First-principles data

SnZrO4 in #65 was studied in rigid-ion Morse (force field), where its volume equals 12.4 Å³/atom.
Al6TeSe2S3 in #8 was studied in PBE+D3(BJ) (remark: doubtful), where its mean electron effective mass equals 0.46 m_e.
Mo4SSeTe6 in Pm (+1% uniaxial strain along [010], other dimensions held) was studied in HSE06@PBE, where its computed smallest direct gap equals 1.108 eV.
NbTa2N3 in #143 was studied in SevenNet-l3i5 (machine-learned potential), where its volume equals 11.7 Å³/atom.
Within MACE-MPA-0 (machine-learned potential), Hf3Ta5C8 in #166 (remark: without LO-TO splitting) is found to have a highest zone-center phonon frequency of 700 cm-1.
GaAlNAs in Pmm2 (-3% uniaxial strain along [001]) was studied in SCAN, where its density of states within about 0.2 eV of the Fermi level equals 0.087 states/eV per atom.
Within DFT (PBEsol), SnAlAsSe in P4/mmm is found to have a formation energy of -0.25 eV/atom.
Within DFT-LDA, Al2In2N3P in #25 (+0.75% biaxial strain in the (001) plane) is found to have a density of states within about 0.2 eV of the Fermi level of 0.073 states/eV per atom.
Within RPBE, SiWO4 in Cmmm is found to have a volume of 9.8 Å³/atom.
Within DFT (PBE), MgSnO2 in #6 (remark: doubtful) is found to have a hole mass (harmonic mean over directions) of 4.956 m_e.
Within PET-OMat-S (machine-learned potential), Cu3Ni in #65 (+1.2% biaxial strain in the (100) plane) is found to have an energy relative to the unstrained cell of 2.804 meV/atom and a mean in-plane stress, positive in tension of 3.247 GPa.
Janus SnSSe was studied in DFT-LDA, where its shear modulus (Hill average) equals 23.20 GPa, its Young's modulus (Hill average) equals 58.30 GPa, its elastic constant C11 equals 126.2 GPa, its elastic constant C12 equals 34.93 GPa and its elastic constant C13 equals 21.15 GPa.
2H-SiC in P63mc (+0.8% biaxial strain in the (10-10) plane) was studied in DFT (PBEsol), where its lattice constant c equals 5.098 Å, its density equals 3.160 g/cm³, its mean distance to the nearest neighbour equals 1.890 Å, its shortest distance from Si to its first shell of neighbours equals 1.890 Å, its longest distance from Si to its first shell of neighbours equals 1.913 Å and its strain normal to the (10-10) plane equals -0.267 %. As measured, unstrained SiC (2H wurtzite, P63mc) has a density of 3.2 g/cm³ (single crystal, X-ray density, X-ray diffraction). As measured, unstrained SiC (wurtzite, P63mc) has a = 3.076, c = 5.048 Å (298 K).
Cu2HfYSi4 in #99 was studied in DFT (PBE), where its computed band gap equals 0.00 eV.
Within PBE+U, Zn3Au9Gd5Si4 in #174 is found to have a formation energy of -0.61 eV/atom.
CoMgO2 in #40 was studied in MACE-MPA-0 (machine-learned potential), where its shear modulus (Hill average) equals 38.30 GPa and its Young's modulus (Hill average) equals 102.6 GPa.